Computed values

Within r2SCAN, the (01-12) delafossite AlCuO$_2$ surface (R-3m) is found to have an E$_{vac}$ − E$_{VBM}$ of 4.8 eV.